- amorphous indium zinc oxide with an atomic In:Zn ratio of 1:3, Zn atom (bonded to 4 O; 2.43 Å from the defect) at interstitial H (charge -1; as a hydroxyl; nearest metals Zn at 2.3 Å, Zn at 2.4 Å, Zn at 2.4 Å, In at 2.7 Å and Zn at 2.8 Å): HSE06 on r²SCAN geometries (remark: such values missed their lab check; a learned potential made the glass; it may ionize in a larger cell; metals trap two of the electrons, and in HSE06 such forms are almost never as stable as charge +1; includes a lasting rearrangement of the glass) ⁶⁷Zn quadrupole coupling constant (C_Q) -16.7 MHz
- a-In–Ga–Zn–O with cation ratio In:Ga:Zn = 1:1:2, Zn atom (bonded to 4 O; 2.92 Å from the defect) at two interstitial H from a split H2 (charge 0; as one H on metal and a hydroxyl; the metals nearest to either H are Zn at 1.6 Å, Zn at 2.5 Å, In at 2.6 Å, In at 2.6 Å and In at 2.8 Å): r2SCAN meta-GGA (remark: such values missed their lab check; a learned potential made the glass) ⁶⁷Zn quadrupole coupling constant (C_Q) -24.8 MHz, EFG asymmetry parameter η 0.67
- amorphous indium zinc oxide with an atomic In:Zn ratio of 1:5, Zn atom (bonded to 4 O; 2.95 Å from the defect) at an O vacancy holding one H (charge +1; as H on metal; the missing O was bonded to 2 In and 1 Zn; nearest metals Zn at 2.0 Å, In at 2.1 Å, In at 2.5 Å, Zn at 2.8 Å and Zn at 3.2 Å): HSE06 on r²SCAN geometries (remark: such values missed their lab check; a learned potential made the glass) ⁶⁷Zn quadrupole coupling constant (C_Q) 35.4 MHz
- amorphous gallium zinc oxide with an atomic Ga:Zn ratio of 1:2, Zn atom (bonded to 4 O; 3.80 Å from the defect) at an O vacancy (charge +2; the missing O was bonded to 1 Ga and 2 Zn; nearest metals Zn at 2.0 Å, Ga at 2.0 Å, Zn at 2.2 Å, Ga at 3.2 Å and Zn at 3.2 Å): LAK on r²SCAN geometries (remark: such values missed their lab check; a learned potential made the glass; includes a lasting rearrangement of the glass) ⁶⁷Zn quadrupole coupling constant (C_Q) 32.0 MHz
- amorphous gallium zinc oxide with an atomic Ga:Zn ratio of 1:1, Zn atom (bonded to 4 O; 3.92 Å from the defect) at an O vacancy holding two H (charge 0; as two H on metals; the missing O was bonded to 2 Ga and 1 Zn; nearest metals Ga at 1.7 Å, Ga at 2.9 Å, Ga at 3.1 Å, Zn at 3.6 Å and Ga at 3.7 Å): r2SCAN meta-GGA (remark: such values missed their lab check; a learned potential made the glass; includes a lasting rearrangement of the glass) ⁶⁷Zn quadrupole coupling constant (C_Q) 12.2 MHz, EFG asymmetry parameter η 0.65
- a-In–Ga–Zn–O with cation ratio In:Ga:Zn = 1:3:2, Zn atom (bonded to 4 O; 3.73 Å from the defect) at an O vacancy (charge 0; the missing O was bonded to 2 In and 1 Ga; nearest metals In at 1.3 Å, In at 1.8 Å, Ga at 2.9 Å, Zn at 3.3 Å and Zn at 3.5 Å): HSE06 on r²SCAN geometries (remark: such values missed their lab check; a learned potential made the glass) ⁶⁷Zn quadrupole coupling constant (C_Q) 28.6 MHz
- amorphous In-Ga-Zn oxide (In:Ga:Zn = 1:4:1), Zn atom (with a share of the trapped electrons; neighbours O at 1.96, 1.99 and 2.04 Å; nearest metal Ga at 2.39 Å; 4.61 Å from the defect) at an O vacancy holding one H (charge -1; as H on metal; the missing O was bonded to 1 In, 1 Ga and 2 Zn; nearest metals Zn at 1.9 Å, Zn at 2.0 Å, Ga at 2.2 Å, In at 2.2 Å and Ga at 3.4 Å): HSE06 on r²SCAN geometries (remark: such values missed their lab check; a learned potential made the glass; metals trap two of the electrons, and in HSE06 such forms are almost never as stable as charge +1; includes a lasting rearrangement of the glass) ⁶⁷Zn quadrupole coupling constant (C_Q) 12.4 MHz, EFG asymmetry parameter η 0.56
- amorphous indium zinc oxide with an atomic In:Zn ratio of 5:1, Zn atom (bonded to 4 O and 1 H; to 4 O without the defect; 1.85 Å from the defect) at interstitial H (charge -1; as H on metal; nearest metals In at 1.8 Å, Zn at 1.9 Å, In at 2.8 Å, Zn at 2.9 Å and In at 2.9 Å): r2SCAN meta-GGA (remark: such values missed their lab check; a learned potential made the glass; usually not the lowest form at this charge) ⁶⁷Zn quadrupole coupling constant (C_Q) -14.8 MHz, EFG asymmetry parameter η 0.62